DFT results

Task: estimate the GGA-PBEsol result for the Co-Cu-Ag-Al compound Co₄CuAgAl₄ in Pm, #6.
Answer: density of states within about 0.4 eV of the Fermi level 0.844 states/eV per atom, spin polarisation near the Fermi level -31.18 %, shear modulus (Hill average) 53.13 GPa, Young's modulus (Hill average) 142.2 GPa, highest zone-centre vibration of the computed cell 418.2 cm⁻¹ and largest spin moment on one atom 1.029 μB